{"formula": "substrate-free ultrathin film of anatase-type TiO2 (parent space group I41/amd, (001) orientation, 6 cation layers)", "case": "2×2 cell, with 1 × (O replaced by 2 F) on each face per 57 Å² cell", "xc": "r2SCAN+rVV10", "remark": "not checked against measurements", "in-plane surface stress τ in the direction of the 7.55 Å cell vector (positive in tension) [N/m]": -0.95, "surface stress in the in-plane direction orthogonal to the 7.55 Å edge of the surface cell (positive values tensile) [N/m]": 4.12, "absolute in-plane shear surface stress parallel to the 7.55 Å cell edge [N/m]": 0.00}